Y4PtPTe2 in P2/m | r2SCAN+rVV10 | atomic volume 26.4 A^3/atom
orthorhombic Ba4AsS2 in Cmcm | r2SCAN+rVV10 | atomic volume 36.4 A^3/atom
monoclinic C7H13NO4 in Pc | r2SCAN+rVV10 | atomic volume 7.8 A^3/atom
triclinic C12H17Cl3N2Pd in P-1 | r2SCAN+rVV10 | atomic volume 10.3 A^3/atom
La2MgPt3Zn4 in P-4m2 | r²SCAN | atomic volume 19.7 A^3/atom
monoclinic Ga2BaCl8 in P2/c | r2SCAN+rVV10 | atomic volume 29.6 A^3/atom
AgMgTe2 in Amm2 | r2SCAN+rVV10 | atomic volume 26.4 A^3/atom
Ca3Pd3Zn in Cmcm | r²SCAN | atomic volume 22.0 A^3/atom
orthorhombic ReURbO6 in Imm2 | r2SCAN+U | atomic volume 17.0 A^3/atom
orthorhombic Sc3LiS4 in Cmmm | r²SCAN | atomic volume 17.6 A^3/atom
trigonal Pt2MgYGe2 in P-3m1 | r²SCAN | atomic volume 18.2 A^3/atom
Li3OsH7 in Cm | r²SCAN | atomic volume 7.8 A^3/atom